DFT results

1. β-carborundum, B$_{i}$, charge +3, no free-carrier scattering: HSE06 (partly with r2SCAN force constants) + T-matrix and Boltzmann transport (remark: the same calculation in r2SCAN missed its lab check on dopants that give free carriers; the defect's scattering is probably a little low; may not be converged in the phonon mesh) defect concentration giving Δκ$_L$/κ$_L$,0 = −10% at room temperature 1.3e+19 cm⁻³, defect concentration giving Δκ$_L$/κ$_L$,0 = −50% at room temperature 3.9e+20 cm⁻³